monoclinic Sc2Cu2Zn3 [C2/m], (100) surface, slab thickness = 4.2 Å / vdW-DF3-opt1 / DOS within ~0.2 eV of EF: 0.784 states/eV per atom
orthorhombic PuPt [Cmcm], (001) surface, slab thickness = 12.7 Å / DFT-PBEsol / DOS within ~0.2 eV of EF: 4.081 states/eV per atom / near-EF spin polarization: 88.19 % / largest local magnetic moment (spin contribution): 5.023 Bohr magnetons
VMo2B2 [P4/mbm], (101) surface, 5.5 Å film / r2SCAN+SOC / DOS within ~0.2 eV of EF: 0.515 states/eV per atom
tetragonal CoPd2 [I4/mmm], (001) surface, slab thickness = 11.1 Å / DFT-r2SCAN / DOS within ~0.2 eV of EF: 0.658 states/eV per atom / near-EF spin polarization: -50.43 % / largest local magnetic moment (spin contribution): 2.248 Bohr magnetons
rhombohedral LaAg2Zn [R-3m], (11-20) surface, slab thickness = 4.6 Å / rev-vdW-DF2 / DOS within ~0.2 eV of EF: 0.968 states/eV per atom
trigonal Ti2Rh3Cu [P-3m1], (10-10) surface, slab thickness = 3.7 Å / DFT-PBEsol / DOS within ~0.2 eV of EF: 0.961 states/eV per atom
tetragonal LaRuGe3 [I4mm] / optB88-vdW / DOS within ~0.2 eV of EF: 0.377 states/eV per atom
CaLaNi4Ge2 [P-6m2] / HSEsol / DOS within ~0.2 eV of EF: 0.473 states/eV per atom
rhombohedral Co2AgSn4 [R-3m] / DFT (LDA) / DOS within ~0.2 eV of EF: 0.550 states/eV per atom
rhombohedral Sc4PtCu2Al [R-3m], (11-20) surface, slab thickness = 11.5 Å / DFT-PBEsol / DOS within ~0.2 eV of EF: 0.818 states/eV per atom
tetragonal MgHf2Ir3 [P4/mmm], (110) surface, slab thickness = 4.4 Å / DFT-PBEsol / DOS within ~0.2 eV of EF: 0.579 states/eV per atom
Ta5Nb2, (101) thin film, approximately 10 Å thick, {710} in cubic notation / DFT-r2SCAN / DOS within ~0.2 eV of EF: 0.992 states/eV per atom
tetragonal YTi2Al4 [I4/mmm], (100) surface, slab thickness = 3.4 Å / HISS / DOS within ~0.2 eV of EF: 0.672 states/eV per atom
tetragonal Mg8La [I4/mmm], (110) surface, slab thickness = 13.6 Å / r2SCAN+SOC / DOS within ~0.2 eV of EF: 0.596 states/eV per atom
hexagonal Ni5Si [P-62m], (10-10) surface, slab thickness = 14.7 Å / r2SCAN+rVV10 / DOS within ~0.2 eV of EF: 1.475 states/eV per atom
trigonal Mg6RhAg2 [P-3m1], (10-10) surface, slab thickness = 8.0 Å / BEEF-vdW (remark: doubtful) / DOS within ~0.2 eV of EF: 0.487 states/eV per atom
tetragonal MgYSn2 [I4/mmm] / DFT-r2SCAN / DOS within ~0.2 eV of EF: 0.422 states/eV per atom / avg. Fermi velocity vF: 6.852 10⁵ m/s
TiRuRhAl [F-43m], (110) surface, 4.3 Å film / optB88-vdW / DOS within ~0.2 eV of EF: 0.716 states/eV per atom
Ta10W [C2/m], (100) surface, 11.7 Å film / DFT-PBEsol / DOS within ~0.2 eV of EF: 1.107 states/eV per atom
monoclinic VSnS2Se2 [Pm], atomically thin sheet, 2-layer slab / DFT (LDA) / DOS within ~0.2 eV of EF: 0.509 states/eV per atom / largest local magnetic moment (spin contribution): 0.805 Bohr magnetons
hexagonal Ba3Ca [P-6m2], (11-20) surface, slab thickness = 6.3 Å / HSEsol (remark: doubtful: a label or description may not fit the structure that was computed) / DOS within ~0.2 eV of EF: 1.264 states/eV per atom
SrCa4Mg, (110) thin film, ca. 8 Å thick, in the ordered crystal's own setting / DFT (LDA) / DOS within ~0.2 eV of EF: 1.319 states/eV per atom
orthorhombic Ba2PtAuAl4 [Amm2] / DFT-PBEsol / DOS within ~0.2 eV of EF: 0.546 states/eV per atom / arithmetic mean of the Voigt and Reuss shear moduli: 29.87 GPa / Young's modulus (Voigt–Reuss–Hill average): 76.23 GPa / ν_VRH: 0.276 / polycrystalline P-wave velocity: 3.805 km/s / aggregate shear-wave velocity VS: 2.115 km/s
PtAgCu2 [I4/mmm], (100) surface, 8.0 Å film / WC (remark: doubtful) / DOS within ~0.2 eV of EF: 0.379 states/eV per atom
tetragonal HfNbSn [I4/mmm], (100) surface, slab thickness = 8.0 Å / DFT-HSE06 / DOS within ~0.2 eV of EF: 0.889 states/eV per atom
rhombohedral IrPt3Sb8 [R-3], (0001) surface, slab thickness = 7.5 Å / DFT-HSE06 / DOS within ~0.2 eV of EF: 0.451 states/eV per atom
Hf6CuAs2 [P-62m], (10-10) surface, 19.0 Å film / r2SCAN+SOC / DOS within ~0.2 eV of EF: 0.757 states/eV per atom
CaLa2Ag6 [P6/mmm], (10-10) surface, 21.4 Å film / vdW-DF-cx / DOS within ~0.2 eV of EF: 0.707 states/eV per atom
ZrCu2Ga [P63/mmc], (10-10) surface, 3.6 Å film / DFT-r2SCAN / DOS within ~0.2 eV of EF: 0.844 states/eV per atom
LaGaAl3 [I4mm] / DFT-r2SCAN / DOS within ~0.2 eV of EF: 0.494 states/eV per atom
orthorhombic Mg5Rh6Sn [Cmmm], (010) surface, slab thickness = 13.1 Å / DFT-PBEsol (remark: doubtful) / DOS within ~0.2 eV of EF: 0.542 states/eV per atom
rhombohedral BaRh2In [R-3m], (10-10) surface, slab thickness = 4.0 Å / DFT-HSE06 / DOS within ~0.2 eV of EF: 0.343 states/eV per atom